First-principles data

Compound; Space group; Case; Functional; Average volume per atom [A^3/atom]
Au₂InGaTe₄; I4̄2m, tetragonal; -; LDA; 30.3
La2PtGe3; Pmm2; -; PBEsol; 22.5
PdSi₂; Fm3̄m, cubic; -; HSE06; 15.9
V₂Pt; Fmmm, orthorhombic; -; HSE06; 13.8
InAl₃N₂As₂; P3m1, trigonal; 10 GPa; PET-MAD-S 1.6 (machine-learned potential); 16.1
NbWMo₂; Imm2, orthorhombic; -; r2SCAN+SOC; 16.2
NiIn₂; Fm3̄m, cubic; -; vdW-DF3-opt1; 19.2
Al₃PSb₂; P3m1, trigonal; -; PBEsol; 26.2